| Crystal | System | Method | Remark | q(E_F = E_VBM), a-Si3N4 [e] | Equilibrium charge state at E_F = E_C in a-Si3N4 [e] |
|---|---|---|---|---|---|
| Al-for-Si substitution near the SiO2/Si3N4 interface | mixed N/O coordination (1 N, 3 O), 1.1 Å inside a-SiO2 from interface 2 | HISS | one site in one model; shallow levels aren't counted | 0.00 | -1 |